compound  space group  theory  result
YPdPtSn  F-43m  DFT (r2SCAN)  interband contribution to ε2 at 0.5 eV 71; interband contribution to ε2 at 0.75 eV 26; interband contribution to ε2 at 1 eV 18; interband contribution to ε2 at 1.25 eV 35; interband contribution to ε2 at 1.5 eV 28; interband contribution to ε2 at 2 eV 9.2
SnZr4Se8  R-3m, no. 166  r2SCAN+rVV10  interband contribution to ε2 at 0.5 eV 7.2; interband contribution to ε2 at 0.75 eV 1.8; interband contribution to ε2 at 1 eV 0.54; interband contribution to ε2 at 1.25 eV 0.78; interband contribution to ε2 at 1.5 eV 1.4; interband contribution to ε2 at 2 eV 8.1
RhMg2Ca8  C2/m, no. 12  DFT (r2SCAN)  interband contribution to ε2 at 0.5 eV 95; interband contribution to ε2 at 0.75 eV 42; interband contribution to ε2 at 1 eV 22; interband contribution to ε2 at 1.25 eV 14; interband contribution to ε2 at 1.5 eV 8.9; interband contribution to ε2 at 2 eV 6.5
Sn3Pt2Sr2  C2/m, no. 12  DFT (r2SCAN)  interband contribution to ε2 at 3 eV 8.6; interband contribution to ε2 at 5 eV 6.3
Pd3CuZn12  P4/mmm  DFT (r2SCAN)  interband contribution to ε2 at 3 eV 8.8; interband contribution to ε2 at 5 eV 6.6
La3SbPN  P21/m, no. 11  r2SCAN+rVV10  interband contribution to ε2 at 0.5 eV 3.1; interband contribution to ε2 at 0.75 eV 2.7; interband contribution to ε2 at 1 eV 3.0; interband contribution to ε2 at 1.25 eV 3.4; interband contribution to ε2 at 1.5 eV 6.1; interband contribution to ε2 at 2 eV 7.7
ZrRhAuZn  I-4m2  DFT (r2SCAN)  interband contribution to ε2 at 3 eV 23; interband contribution to ε2 at 5 eV 10
InGd3  Pm-3m, no. 221  DFT (r2SCAN)  interband contribution to ε2 at 0.5 eV 39; interband contribution to ε2 at 0.75 eV 39; interband contribution to ε2 at 1 eV 36; interband contribution to ε2 at 1.25 eV 31; interband contribution to ε2 at 1.5 eV 28; interband contribution to ε2 at 2 eV 16